| Crystal | Functional | Remark | Rate per path of hopping along the step's foot (25 °C) [s⁻¹] | Rate per path of hopping along the step's foot (100 °C) [s⁻¹] | Rate per path of hopping along the step's foot (250 °C) [s⁻¹] | Rate per path of hopping along the step's foot (400 °C) [s⁻¹] |
|---|---|---|---|---|---|---|
| a single Zn adatom at a B step (with a triangular microfacet) of Ir(111) | transition-state theory on PBEsol with r²SCAN+rVV10's prefactor | the same calculation in r2SCAN+rVV10 missed its lab check on barriers | 9.1e+06 | 1.1e+08 | 1.8e+09 | 8.4e+09 |